Formula & Case & Theory & Remark & Result \\
\hline
α-cristobalite SiO2(101) with 4.9 single silanols per nm² & etch step (*O)3SiH + HF(g) + H2O(g) → (*O)2SiHF + *OH + H2O(g) (HF breaking the Si-O back bond, with H2O as the proton's relay), 1.63 nm² cell & HSE06-D3(BJ)//r²SCAN+rVV10 with a ωB97M-V cluster correction & not checked against measurements & E_coads (both molecules before reaction, negative when bound) -1.24 eV; net energy change from isolated reactants to isolated products 0.05 eV; energy of the adsorbed products relative to the separated reactants -0.43 eV \\
amorphous InGaZnO4 of low density (5.53 g/cm³) & O atom (bonded to 1 Ga and 2 Zn; 2.52 Å from the defect) at an O vacancy holding two H (charge +2; as one H on metal and a hydroxyl; the missing O was bonded to 2 In and 2 Zn; nearest metals In at 1.9 Å, In at 2.1 Å, Zn at 2.4 Å, Zn at 3.1 Å and Ga at 3.6 Å) & LAK on r²SCAN geometries & such values missed their lab check; a learned potential made the glass & ¹⁷O quadrupole coupling constant (C_Q) 4.26 MHz \\